First-principles data

r2SCAN-D4/SMD//B3LYP-D4 with 12 explicit outer waters run on aqueous-phase ligand substitution [VOF2(H2O)3] + F⁻ → [VOF3(H2O)]⁻ + 2 H2O (remark: the same calculation in ωB97M-V/SMD missed its lab check; the method's mean absolute error on like measurements is 1.9 log units) finished: log10 of the binding constant at 25 °C = 1.7
r2SCAN+rVV10 run on (Zn, Zr)-codoped w-GaN with Zn on 25% and Zr on 25% of cation sites, stress-free, one quasi-random Ga24Zn12Zr12N48 cell (remark: not checked against measurements) finished: longitudinal sound speed along c at open circuit = 6.45 km/s